YInSe2S (Cc) by DFT-PBEsol → bulk modulus 61 GPa